Q: What does HSE06 on r2SCAN+rVV10 geometries give for a free-standing (101) film of 8 cation layers cut from polar orthorhombic (Pca21) Hf0.5Zr0.5O2 (polar axis c, Hf and Zr in alternate planes, with 1 × (O added as a peroxide) on each face per 37 Å² cell) (remark: not checked against measurements; the bare film is only metastable; it may have no barrier to the lower form; only metastable)?
A: The ionization potential change ΔI compared with the bare slab (bulk valence band top to vacuum level, both faces averaged) is 0.79 eV.

Q: What does G0W0@ωB97X-D3(BJ)//ωB97X-D3(BJ) give for gaseous ZnMe(iPr) (name: isopropyl(methyl)zinc)?
A: The EB of occupied level 1 (numbered from the HOMO, degenerate levels grouped) is 8.8 eV.

Q: What does r2SCAN+rVV10 give for F/Au(100) with 11.9 F atoms nm⁻² adsorbed on the originally clean surface (surface unit cell of 1.34 nm²) (remark: a rebuilt layer, which a real surface needn't reach; from a provisional projection)?
A: The mean ICOHP before the modification step for the back bonds to gold that remain intact, at a lifted surface gold atom bonded to 2 of the added fluorine atoms is -0.83 eV and the post-modification mean ICOHP of intact back-bonds to Au, for lifted surface Au bonded to 2 added F is -0.79 eV.

Task: estimate the r2SCAN+rVV10 result for the reaction Hf* + 4 F* + HCOOH(g) → Hf vacancy + HfF3(HCOO)(g) + HF(g) at a top Hf atom (originally bonded to 6 F) on amorphous-state HfOF2 (surface unit cell of 1.39 nm²) (remark: this method missed its lab check on which materials etch; one site of one small amorphous model).
Answer: energy of the overall reaction per atom removed 3.13 eV

Task: estimate the HSE06 hybrid DFT result for Mn on Ga's site next to a vacancy of N in wurtzite GaN in P63mc (charge -1, spin 2, about C1 symmetry, nucleus: N with 4 Ga at 1.92 to 1.97 Å, 3.59 Å from the atom with the most spin, mean of 2 alike) (remark: may be spin-contaminated).
Answer: ¹⁴N principal hyperfine coupling constant (smallest in magnitude) -5.13 MHz, ¹⁴N A-tensor eigenvalue of intermediate magnitude -5.24 MHz, principal ¹⁴N hyperfine coupling constant of largest magnitude -6.33 MHz and core-polarization contribution to the ¹⁴N isotropic hyperfine coupling constant 0.36 MHz

Q: What does r2SCAN ΔSCF give for a zinc–selenium divacancy in zinc selenide (charge -2, atom: Zn with 3 Se at 2.55 to 2.61 Å and 2 Zn at 2.89 Å, 1.8 Å from the defect) (remark: such values missed their lab check, which had only other elements)?
A: The Zn 2p BE shift vs. pristine crystal is -0.54 eV, the Zn 2p BE shift due to initial-state effects, relative to the perfect lattice is -0.45 eV and the final-state relaxation contribution to the Zn 2p BE shift from the perfect-lattice value is -0.09 eV.

Task: estimate the r2SCAN+rVV10//rev-vdW-DF2 result for CH2CCHC(CH2)OH adsorbed on Ni/Si-terminated NiSi(010) (axes b < a < c) (remark: the same calculation in rev-vdW-DF2 missed its lab check).
Answer: chemisorption or physisorption energy (negative if bound) -3.99 eV and reaction energy to form it from the gases CH4, H2O and H2 4.63 eV

Task: estimate the PBEsol on HSE06 geometries result for a vanadium dopant on a silicon site paired with a silicon-on-carbon antisite in 4H-silicon carbide (4H polytype, charge 0, spin 1/2, on the quasi-cubic site of C and the quasi-cubic site of Si, about C1 symmetry, nucleus: Si with 4 C at 1.86 to 1.94 Å, 2.68 Å from the atom with the most spin).
Answer: Voronoi atomic spin population ρ 0.022 electrons

Task: estimate the DFT (PBEsol) result for the open step along [11-2] on the N-ended (111) surface of titanium nitride in Fm-3m, #225 (unreconstructed single-layer step, (7 11 9) vicinal, 13.4 Å terraces, second-lowest-energy PBEsol edge termination at midway chemical potentials, least-coordinated atom N with 2 neighbours, stoichiometric).
Answer: number of extra broken bonds per step period relative to the terraces (2.53 Å cutoff) 2, step-edge repeat length 5.16 angstrom and step height h 2.43 angstrom

Q: What does PBE0-D3(BJ)/SMD//B3LYP-D4 give for aqueous-phase OH⁻ attack cleaving the B–O linkage of a B(OH)2-OSi(OH)3 cluster representing borosilicate glass (1 explicit waters beyond the reactants, c(etchant) = 1 mol/L, associative) (remark: this method missed its lab check; with so few waters the separated reactants lie too high, so the etchant seems too reactive)?
A: The Gibbs free energy of the reactant complex relative to the separated reactants at 25 °C is -47.9 kJ mol⁻¹, the ΔG‡(TS1) relative to separated reactants (B–O formation + 2 H transfers, 25 °C) is -12.6 kJ mol⁻¹, the Gibbs free energy of the intermediate (adduct) relative to the separated reactants at 25 °C is -51.4 kJ mol⁻¹, the ΔG_TS2 relative to the free reactants (B-O breaking, T = 25 °C) is 0.2 kJ mol⁻¹ and the Gibbs free energy of the product complex relative to the separated reactants at 25 °C is -48.9 kJ mol⁻¹.

Q: What does LAK on r2SCAN geometries give for an In atom (bonded to 6 O; 2.06 Å from the defect) at an O vacancy (charge +2; the missing O was bonded to 2 In and 2 Zn; nearest metals In at 2.1 Å, Zn at 2.2 Å, In at 2.6 Å, Zn at 2.8 Å and In at 3.4 Å) in amorphous In-Ga-Zn-O (In:Ga:Zn = 5:1:3) (remark: such values missed their lab check, which had only other elements; a learned potential made the glass)?
A: The ¹¹⁵In NQCC (C_Q) is -79 MHz.

Task: estimate the r2SCAN ΔSCF on r2SCAN+rVV10 geometries result for a C atom (bonded to H and 2 C; one of 5 alike) of intact adsorbed aniline on Al2O3(1-102) (α phase, hydroxylated, terminal OH: 4.1 nm⁻², bridging OH: 4.1 nm⁻²) (at a coverage of 0.82/nm²).
Answer: C 1s BE (vs. E_vac of the adsorbate-free surface, one-point calibration to experiment) 289.69 eV

Task: estimate the TASK result for vacant O site near the boundary between HfO2 and GaN(0001) (4.7 Å into amorphous HfO2 from interface 2 (N face, (000-1), of GaN), site bonded to 3 Hf) (remark: one site in one model; one charge is only metastable; the glass itself may hold the carrier; not converged with the cell's size; a lower structure may be missing; the same calculation in HSE06 missed its lab check).
Answer: +2/+1 CTL relative to the GaN VBM 3.64 eV

Task: estimate the optB88-vdW//rev-vdW-DF2 result for MoO2I2(a) → MoOI2(a) + O(a) on the Mo(321) surface with a preadsorbed aluminum density of 5.4 atoms/nm² (1.11 nm² surface supercell) (remark: the same calculation in rev-vdW-DF2 missed its lab check on clean surfaces' barriers).
Answer: ETS relative to the gas-phase reactant -5.59 eV and change in apparent activation energy relative to the clean surface, both measured from the gas phase 1.15 eV

Q: What does rev-vdW-DF2 give for a bilayer of PtSSe (Se-Pt-S from the bottom) on H-MoTe2 in AbA CaB stacking (stacking written from the bottom layer up, anion sites capitalized, lattice mismatch fully accommodated by strain) (remark: not checked against measurements)?
A: The electrostatic potential difference (vacuum above minus vacuum below) is -810.0 mV, the in-plane rigid-layer mode frequency is 16.1 cm^-1 and the rigid-layer compressional mode frequency is 25.5 cm^-1.

Task: estimate the HSE06 ΔSCF on r2SCAN geometries result for an O atom (neighbours Ga at 1.88 Å (which has 4 O), Zn at 2.06 Å (4 O), Zn at 2.09 Å (4 O), In at 2.17 Å (5 O); 2.38 Å from the defect) at an O vacancy (charge +2; the missing O was bonded to 1 Ga and 3 Zn; nearest metals Zn at 2.2 Å, Ga at 2.3 Å, Zn at 2.5 Å, Zn at 2.6 Å and Ga at 3.1 Å) in amorphous In-Ga-Zn-O (In:Ga:Zn = 1:3:6) (remark: not checked against measurements; a learned potential made the glass; includes a lasting rearrangement of the glass; without the cell's charged background, about 0.2 eV higher per unit of positive charge).
Answer: O 1s binding energy relative to the average for oxygen in the defect-free film 0.57 eV

Q: What does r2SCAN-D4/SMD//B3LYP-D4 give for hydrolysis of the Si–O bond in the SiO2 cluster model SiF3-OSi(OH)3 by H2O in aqueous solution (extra explicit H2O: 2, medium: pure water, mechanism: associative) (remark: this method missed its lab check; the change with temperature is unreliable)?
A: The base-10 logarithm of the per-bond Eyring rate (s⁻¹) in neat water at 80 °C is 7.2 and the base-10 logarithm of the per-bond Eyring rate (s⁻¹) in neat water at 160 °C is 6.5.

Q: What does HISS give for a dangling bond on a Ga atom bonded to three N, with H added, near the interface of SiO2 on the polar orientations of GaN (0.6 Å from the SiO2/Ga-face GaN(0001) interface (interface 1), on the GaN side) (remark: one site in one model; a lower structure may be missing; not checked against measurements)?
A: The passivation energy ΔE_pass w.r.t. molecular H2 at EF − E_VBM = Eg/2 in GaN (< 0 if exothermic) is 0.22 eV.

Task: estimate the BEEF-vdW + harmonic transition-state theory on rescaled rev-vdW-DF2 geometries and vibrations result for carbon in-diffusion at the ferromagnetic nickel(111) surface (2.1 carbon atoms nm⁻², surface to subsurface (depth ≤ 2.15 Å), most stable site in each region) (remark: the same calculation in rev-vdW-DF2 missed its lab check).
Answer: lg(k/s⁻¹) at 200 °C 5.3, lg(k/s⁻¹) at 300 °C 6.7 and lg(k/s⁻¹) at 400 °C 7.6

Q: What does DFT (PBEsol) give for the anatase polymorph of TiO2 doped substitutionally with 1 Bi (for Ti) and interstitially with 1 H per 16 formula units (lowest-energy configuration found, zero stress, space group Pm, axes of the ideal anatase cell with a ≤ b) (remark: not checked against measurements; includes local shifts around the defects)?
A: The mean Ti polar displacement ⟨ua⟩ is 0.000 angstrom, the mean polar displacement Δ_Ti along b is 0.000 angstrom, the average Ti polar off-centering along c is 0.016 angstrom and the P_ionic from formal oxidation states is 3.5 μC cm⁻².

Q: What does rev-vdW-DF2 give for adsorbed BH3 on Me-amd-precovered (2.5 nm⁻²) Ir(111) (1.61 nm² cell, Me-amd: N,N'-dimethylacetamidinate) (remark: this method missed its lab check on clean surfaces; the clean surface's cell may differ in width)?
A: The adsorption energy penalty vs. the clean surface (positive = weaker binding) is 0.16 eV.

Task: estimate the harmonic transition-state theory on r2SCAN+rVV10//rev-vdW-DF2 result for SiBrI3(ads) → SiI3(ads) + Br(ads) on Si-terminated Mo5Si3(110) (remark: the same calculation in rev-vdW-DF2 missed its lab check on barriers).
Answer: log10 of the forward rate coefficient in s⁻¹ at 200 °C 6.9, log10 of the forward rate coefficient in s⁻¹ at 300 °C 7.9, log10 of the forward rate coefficient in s⁻¹ at 400 °C 8.7, log10(k_rev/s⁻¹) at 300 °C, per site at unit coverages 4.6 and log10 of the probability of reaction per surface impingement from the gas at 300 °C 0.0

Task: estimate the RPBE//rev-vdW-DF2 result for the reaction SiH2I2* → SiH2I* + I* on Ru/Si-terminated CsCl-type RuSi(110) precovered with 14.4 Si per nm² (0.97 nm² cell).
Answer: ETS relative to the gas-phase reactant 1.10 eV

Task: estimate the ωB97M-V/C-PCM//B3LYP-D4 result for the aqueous oxidation of the Si-Sn bond of SiH2(OH)-SnH3 (a cluster model of SiGeSn) by H2O2 (3 further explicit waters, etchant at 1 mol/L, multistep oxidation) (remark: this method missed its lab check).
Answer: ΔG of the first intermediate (adduct) vs. separated reactants at 25 °C 85.2 kJ mol⁻¹, relative free energy at 25 °C of the adduct formed as the second intermediate, with the sum of the isolated reactants set to zero 33.7 kJ mol⁻¹ and third-transition-state Gibbs energy measured from the separated reactants, for formation of the Sn-O bond, breaking of the Si-Sn and O-O bonds and transfer of H, 25 °C 68.7 kJ mol⁻¹